| compound | symmetry | system | method | remark | result |
|---|---|---|---|---|---|
| gaseous IrOF2⁺ | - | singlet, cation of: difluorooxoiridium | ωB97X-D3(BJ) | - | iridium–oxygen distance 1.595 Å; Ir–F distance (center to ligand) 1.794 Å; F-Ir-F bond angle 103 °; angle F-Ir-O 128 ° |
| isolated neutral He–Cr diatomic system | - | lowest electronic state found, relative to the separate atoms | scalar-relativistic CCSD(T) | not checked against measurements | interaction potential at an internuclear distance of 0.07 Å 6129.7 eV; interaction potential at an internuclear distance of 0.1 Å 3634.7 eV; interaction potential at an internuclear distance of 0.125 Å 2567.8 eV; interaction potential at an internuclear distance of 0.15 Å 1909.8 eV; interaction potential at an internuclear distance of 0.2 Å 1155.1 eV; interaction potential at an internuclear distance of 0.25 Å 742.1 eV |
| fcc Rh Σ3(111)[1-10] symmetrical tilt grain boundary with Si solute | - | most stable site, one solute atom per 0.75 nm² | r2SCAN | - | solute-to-nearest-Rh distance for the Si solute 2.65 Å; Bader charge on the Si solute atom 0.68 e; site volume of the Si solute from Voronoi tessellation 13.2 Å3 |
| hexagonal La2O3 | - | V(O), on the O site with 4 La neighbours at a mean 2.39 Å, net spin 1 μB at charge -1 and 2 μB at charge -2, in a metastable form at charge -1 | HISS + one-dimensional multiphonon theory with HSE06 coupling | one charge is never the lowest (negative U); the spin is unsure; such values missed their lab check badly, and real capture can be far faster | electron capture cross-section σ_n at 300 K via direct multiphonon emission, defect charge q = -1 before capture 4.4e-16 cm² |
| InGaZnO4 quenched into the amorphous state at 270 K ps⁻¹ | - | Ga atom (bonded to 4 O at 1.79 to 1.97 Å), defect-free, quenched sample 7 | HSE06 on r2SCAN geometries | such values missed their lab check; a learned potential made the glass; the sign means little, as η is near 1 | ⁷¹Ga quadrupolar coupling constant C_Q -31.0 MHz |
| Ti atom inserted into amorphous Ta4N | - | relaxed from the largest voids, mean over sites | r2SCAN | a learned potential made the glass | Ti Bader charge in the transition state for the lowest-barrier migration hop 1.04 e; Ti Bader volume in the transition state for the lowest-barrier migration hop 11.2 Å3; magnetic moment of Ti at the saddle point of the lowest-barrier hop 0.0 μB; nearest-neighbour distance of Ti at the saddle point of the lowest-barrier hop 2.15 Å |
| α-cristobalite SiO2(101) with 4.9 single silanols per nm² | - | band of the antisymmetric Hf-O stretch of O bonded to C and Hf (one mode per cell) at the reacting site after the step O-H* + Hf(OMe)4 → O-Hf(OMe)3* + MeOH, 1.6 nm² cell | rev-vdW-DF2 | the product may have lower forms | average length of the stretching bonds 1.994 Å |
| a shorted capacitor of tetragonal (P4mm) PbTiO3 (001) between Pt(001) electrodes | - | 17 cation planes thick, ending in PbO, fcc Pt strained to fit the film, abrupt single-domain model, with Sr in place of all the outermost cations at its top interface, polarized away from the top interface, planes counted from the interface that the polarization points away from | r2SCAN+rVV10 | not checked against measurements | DOS(E_F) of cation plane 1 0.024 per eV per cation; DOS(E_F) of cation plane 2 0.0062 per eV per cation; DOS(E_F) of cation plane 3 0.00043 per eV per cation; DOS(E_F) of cation plane 4 0.00030 per eV per cation; DOS(E_F) of cation plane 5 1.8e-05 per eV per cation; DOS(E_F) of cation plane 6 1.6e-05 per eV per cation |
| 3C-CSi | - | V(C)-N(C) complex, in its lowest form at each charge | HSE06 | not checked against measurements | minimum principal component of the elastic dipole tensor, charge state -1, Fermi level at the valence band maximum (positive for expansion) -26.9 eV; elastic dipole P_mid (intermediate eigenvalue, positive for outward expansion of the crystal), charge -1, E_F = VBM 4.7 eV; highest principal component of the elastic dipole tensor, P_max (charge state -1, Fermi level at the valence band maximum, positive for expansion of the host) 14.4 eV |
| F-terminated amorphous HfO2 (6.7 F nm⁻²) | - | reaction F* + SiMe3(NMe2) → NMe2* + SiMe3F (SiMe3(NMe2) = (dimethylamino)trimethylsilane), 1.19 nm² cell, gas at 10 Pa | transition-state theory on optB88-vdW//r2SCAN+rVV10 | r2SCAN+rVV10 missed its lab check on sticking probabilities; one patch of a glass that a learned potential made; the slab has a lower form | log10 of the net turnover frequency in s⁻¹ at 150 °C, neglecting competing reactions -5.6; log10 of the net turnover frequency in s⁻¹ at 250 °C, neglecting competing reactions -3.4; log10 of the net turnover frequency in s⁻¹ at 350 °C, neglecting competing reactions -3.2; log10 of the net turnover frequency in s⁻¹ at 450 °C, neglecting competing reactions -3.0 |
| inward diffusion of O at the Ru/Si-terminated CsCl-type RuSi(110) surface | - | 1.4 O atoms/nm², from its most stable site up to 2.15 Å deep to that 2.15 to 4.3 Å deep | RPBE on rescaled rev-vdW-DF2 geometries | not checked against measurements | effective barrier for the overall process, ZPE not included 0.77 eV |
| α-Al2O3 | - | V(O)-Ge(Al) complex, charge -2, spin 1/2, about C1 symmetry, nucleus: Ge with 2 O at 2.13 to 2.41 Å and 2 Al at 2.34 to 2.36 Å, part of the defect and with the most spin | r2SCAN on HSE06 geometries | - | atomic spin population (Voronoi partitioning) 0.507 electrons |
| Si(100)-(2×1), with one H on each dimer atom, after replacing 6.8 H per nm² by Cl | - | 1.18 nm² cell | RPBE//r2SCAN+rVV10 | r2SCAN+rVV10 missed its lab check on level shifts | ΔV_vac relative to the unmodified surface, referenced to the bulk-like potential in the slab interior 1.00 eV |
| amorphous gallium zinc oxide with an atomic Ga:Zn ratio of 5:1 | - | O atom (neighbours Ga at 1.89 Å (which has 3 O), Ga at 1.96 Å (4 O), Ga at 2.06 Å (4 O), Zn at 2.19 Å (5 O); 5.29 Å from the defect) at an O vacancy holding one H (charge 0; as H on metal; the missing O was bonded to 2 Ga and 2 Zn; nearest metals Zn at 1.8 Å, Ga at 1.9 Å, Zn at 2.2 Å, Ga at 2.3 Å and Ga at 3.2 Å) | LAK on r2SCAN geometries | a learned potential made the glass; this form is never the stable one in HSE06 | s-orbital spin population in the atom's PAW sphere 0.006 electrons; n_p↑ − n_p↓ within the atomic PAW sphere 0.067 electrons |
| an isolated pair of neutral B and Pd atoms | - | lowest electronic state found, spin-unrestricted | scalar-relativistic Hartree-Fock | unlike r2SCAN's | 2M_S at R = 0.2 Å 3; 2M_S at R = 0.7 Å 3 |
| NiAl | Pm-3m | Ge migration by the vacancy mechanism, on Al's site, paired with a vacancy of Al | r2SCAN | not checked against measurements | impurity–vacancy binding energy (positive if attractive) 0.24 eV |
| Ruddlesden-Popper form of Ba3Ti2O7 | - | stress-free, space group Fmm2, the ideal Ruddlesden-Popper cell's axes a ≤ b | LDA | not checked against measurements | mean octahedron–anion–octahedron bond angle 177.6 ° |
| hydroxylated monoclinic ZrO2(-111), with 4.5 bridging OH per nm² | - | reaction O-H* + MoCl5 → O-MoCl4* + HCl at a full inhibitor layer of trimethoxy(propyl)silane (bound by Si(nPr)(OMe)3 + H* → SiC5H13O2* + CH4O; 2.3 per nm²), 1.33 nm² cell | rev-vdW-DF2//r2SCAN+rVV10 | not checked against measurements; a product has no bond to the surface, and might desorb; a surface atom is drawn up, over an unknown barrier; other bonds change too | energy change of reaction from isolated reactants to adsorbed products -0.50 eV; reaction energy from the separated reactants to the separated products 0.10 eV |
| zero-bias MIM junction of FE HfO2(001) (Pca2_1) with Nb(110) on both sides | - | 8 cation planes thick, bcc Nb strained to fit the film, abrupt single-domain model, polarization counted from cubic fluorite, at the interface that the polarization points away from | r2SCAN+rVV10 | not checked against measurements | distance between the film's outermost cation plane and the first electrode plane 2.92 Å; Δz_buckling (first electrode layer) 0.29 Å; areal Bader charge density of the nearer half of the electrode 4.81 e/nm²; average net charge on the film's outermost oxygen atoms from Bader analysis -1.34 e; max. height of film O above the film's terminating cation layer 1.70 Å |
| gas-phase oxidative addition MoCp2 + CH3OH → MoH(CH3O)Cp2 | - | - | r2SCAN-D4//ωB97X-D3(BJ) | the same calculation in ωB97M-V missed its lab check on activation energies | enthalpy of the singlet transition state relative to the separated reactants at 298 K 24.5 kJ mol⁻¹ |
| thermal ALD cycle for CoSi2 on the Si-terminated (111) face of CoSi2 (first half-cycle Co(acac)3, second half-cycle SiH2I2) | - | doses: 10 Pa for 2 s then 100 Pa for 10 s, with 5 s purges, acac: acetylacetonate | a mean-field microkinetic model on optB88-vdW//rev-vdW-DF2 (worse than guessing on published processes) | this model missed its lab check; growth from the precursor alone may be false; the model has no sink for the precursor's carbon, so any that stays limits growth; no growth of CoSi2, with solid SiO2 favoured; that may be false, as this functional puts deposition too far uphill; not yet steady | net growth per cycle of cobalt at a deposition temperature of 300 °C 0.012 atoms/nm²; net growth per cycle of silicon at a deposition temperature of 300 °C 0.024 atoms/nm²; net growth per cycle of cobalt at a deposition temperature of 400 °C 0.0057 atoms/nm²; net growth per cycle of silicon at a deposition temperature of 400 °C 0.011 atoms/nm² |
| ZnO (space group P63mc) doped with 2.6×10²¹ cm⁻³ In (6.25% of the Zn sublattice) | - | periodic array of neutral dopants, at the undoped r2SCAN lattice, no spin-orbit coupling | TASK on r2SCAN geometries | the same calculation in HSE06 missed its lab check | electron optical effective mass 0.582 mₑ; bare plasma energy 2.50 eV |
| Si-substituted perovskite BaTiO3 (1 Si on Ti sites per 8 formula units) | - | stress-free, space group Cm, pseudocubic axes a ≤ b ≤ c | PBEsol on r2SCAN+rVV10 geometries | not checked against measurements; functionals give different space groups | mean Born dynamical charge of silicon in the a direction 4.98 e; site-averaged b-axis Born effective charge of silicon 4.98 e; mean Si Born charge Z* parallel to the c axis 4.21 e; mean Born dynamical charge of oxygen in the a direction -3.03 e; site-averaged b-axis Born effective charge of oxygen -3.03 e; mean O Born charge Z* parallel to the c axis -2.67 e |
| gaseous AlBr3(NHMe2)⁺ | - | doublet, cation of: tribromo(dimethylamine)aluminium | ωB97X-D3(BJ) | - | largest Br–Al–N bond angle 111 ° |